First-principles data

According to BLYP, hcp Mg [P63/mmc] (remark: without LO-TO splitting) has an ω_max(Γ) of 221 cm-1. Experiment gives Mg (P63/mmc) a highest zone-centre phonon of 7.23 THz, or 241 cm⁻¹ (hcp, 290 K, Γ3+ mode, from force-constant fit to measured phonon data).